Simulation summary

## ordered Ge$_{1.5}$Si$_{1.5}$N$_4$ in R-3m
GGA-PBEsol results
unit cell dimension a: 5.653 Å
c lattice constant: 13.84 Å

## ordered PbTe$_{0.5}$S$_{0.5}$ in R-3m
GGA-PBEsol results
unit cell dimension a: 4.363 Å
c lattice constant: 21.34 Å
volumetric mass density: 8.129 g/cm^3
average nearest-neighbor distance ⟨d$_{NN}$⟩: 3.033 Å
shortest interatomic distance: 2.979 Å

## perovskite SnBaO$_3$, Rb$_\text{Ba}$ center, 1 in 7
GGA-PBEsol results
unit cell dimension a: 4.129 Å
doped-site bond distance d$_{avg}$, averaged over the 12 nearest neighbours: 2.996 Å
change in cell volume per atom: 0.282 %

## ZrGeO4 in I41/a, Ti substituting for Ge, 1 in 4
GGA-PBEsol results
unit cell dimension a: 4.891 Å
c lattice constant: 10.50 Å
doped-site bond distance d$_{avg}$, averaged over the 4 nearest neighbours: 1.844 Å
change in cell volume per atom: 0.608 %

## monoclinic Ga₂AlInAs₂Sb₂ in Pm, No. 6
GGA-PBEsol results
unit cell dimension a: 7.334 Å
unit cell dimension b: 4.242 Å
c lattice constant: 7.345 Å
volumetric mass density: 5.196 g/cm^3
average nearest-neighbor distance ⟨d$_{NN}$⟩: 2.522 Å
cell angle beta (conventional cell): 109.4 degrees

## beta-H$_2$CdO$_2$, under +1% of biaxial strain in the (0001) plane (on the ordered crystal's own axes)
rev-vdW-DF2 results
unit cell dimension a: 3.578 Å
c lattice constant: 4.575 Å
experiment: unstrained H2CdO2 (P-3m1): a = 3.475, c = 4.67 Å

## CsZnBP2O8 in P-1, As substituting for P (site 2 of 2), 1 in 4
DFT-LDA results
unit cell dimension a: 7.511 Å
unit cell dimension b: 7.662 Å
c lattice constant: 7.910 Å
doped-site bond distance d$_{avg}$, averaged over the 4 nearest neighbours: 1.701 Å
change in cell volume per atom: 1.917 %

## CdAs$_2$ in I4$_1$22, Ga$_\text{Cd}$ center, 1 in 8
r²SCAN results
unit cell dimension a: 7.998 Å
c lattice constant: 4.739 Å
doped-site bond distance d$_{avg}$, averaged over the 4 nearest neighbours: 2.635 Å
change in cell volume per atom: -0.774 %

## Nb$_2$LiNaO$_6$ in R3, Mo$_\text{Nb}$ center (site 1 of 2), 1 in 8
GGA-PBE results
unit cell dimension a: 5.391 Å
c lattice constant: 13.96 Å
doped-site bond distance d$_{avg}$, averaged over the 3 nearest neighbours: 1.884 Å
change in cell volume per atom: 0.549 %

## Cd$_2$SnF$_6$ in I4/mmm
GGA-PBE results
unit cell dimension a: 3.940 Å
c lattice constant: 16.98 Å
volumetric mass density: 5.763 g/cm^3
average nearest-neighbor distance ⟨d$_{NN}$⟩: 2.403 Å
shortest interatomic distance: 2.387 Å

## tetragonal ZrO$_2$, Bi$_\text{Zr}$ center, 1 in 8
GGA-PBEsol results
unit cell dimension a: 3.615 Å
c lattice constant: 5.242 Å
doped-site bond distance d$_{avg}$, averaged over the 4 nearest neighbours: 2.209 Å
change in cell volume per atom: 3.218 %

## ordered PbS$_{0.5}$Se$_{0.5}$ in R-3m, P$_\text{S}$ center, under +1.5% of biaxial strain in the (0001) plane ({111} on the underlying cubic axes), 25% P
GGA-PBEsol results
unit cell dimension a: 4.308 Å
c lattice constant: 20.18 Å
doped-site bond distance d$_{avg}$, averaged over the 6 nearest neighbours: 2.923 Å
change in cell volume per atom: -1.329 %